hexagonal In3Co2Zr3 (space group P-62m, no. 189) | MACE-MPA-0 (machine-learned potential) | ΔEf: -0.34 eV/atom
orthorhombic IrAgNiCo (space group Pmm2, no. 25) | r2SCAN | D_calc: 12.66 g/cm^3 | mean nearest-neighbour (NN) spacing: 2.549 angstrom | cell length a: 2.709 angstrom | lattice parameter b: 4.216 angstrom | unit cell dimension c: 4.796 angstrom | average Ir-site bond length (12 nearest neighbors): 2.656 angstrom